Ag2PbSnTe4 in #82, ε_biax = +1.6% in the (001) plane by PBEsol → energy relative to the unstrained cell 1.396 meV/atom, mean in-plane stress, positive in tension 0.387 GPa
Ta2AsP in Imm2, +1.6% biaxial strain in the (100) plane, other dimensions held by MACE-MPA-0 (machine-learned potential) → energy relative to the unstrained cell 11.48 meV/atom, mean in-plane stress, positive in tension 6.668 GPa